compound  symmetry  case  method  remark  result
In3AsSb2  I-4m2, no. 119  (100)-oriented surface, slab thickness = 6.8 Å  DFT-PBEsol  -  electron affinity χ 4.51 eV
ordered FeTe0.75S1.25  R3, no. 146  -  DFT (LDA)  doubtful: it includes the strain energy of another functional's geometry  formation energy referenced to the Pa-3 phases of FeTe2 and FeS2 106.8 meV/atom
brucite-type CdH2O2  -  sheet, 2 ML  optB88-vdW  -  electron affinity χ 2.53 eV
Zr3Ti4NbN8  Pm  -  vdW-DF-C09  -  density of electronic states g(E) within roughly 0.4 eV on either side of the Fermi level 0.392 states/eV per atom
MgTi2P2O10  P2_1/c, no. 14  neutral phosphorus vacancy (V_P), 30-atom simulation cell, with respect to the elemental phases  SevenNet-l3i5+D3(BJ) (machine-learned potential)  -  defect formation enthalpy ΔHf 12.57 eV
tetragonal strontium acetylide  -  -  HSEsol  -  calculated widest DOS gap near the Fermi level EF 2.845 eV; calculated HOMO-LUMO gap 2.845 eV
RuFe  Pm-3m, no. 221  (110)-oriented surface, slab thickness = 4.2 Å  DFT-PBE  -  total magnetic moment per atom 1.37 μB/atom
Ga2CO  P3m1  neutral Ga interstitial, 36-atom cell, from the pure elements  MACE-MPA-0 (machine-learned potential)  -  defect formation enthalpy ΔHf 1.63 eV